Simulation summary

With DFT-r2SCAN, we obtain for an osmium atom occupying a nickel lattice site in dinickel silicide (Pnma, #62) (the lowest of the inequivalent sites) a net Bader charge of osmium of -1.03 e, a local magnetic moment on Os of 0 μB, a trace of the relaxation volume tensor of 5.0 Å³, a shortest Os-Si interatomic distance of 2.38 Å and a shortest Os-Ni interatomic distance of 2.60 Å. With DFT-r2SCAN, we obtain for Os on V's site in V2N (P-31m) a net Bader charge of osmium of -0.37 e, a local magnetic moment on Os of 0 μB, a trace of the relaxation volume tensor of 2.0 Å³ and a shortest Os-N interatomic distance of 1.99 Å.